| Formula | Symmetry | Functional | DOS within ~0.2 eV of EF [states/eV per atom] |
|---|---|---|---|
| Ti4NbN5 | Immm | LDA | 0.423 |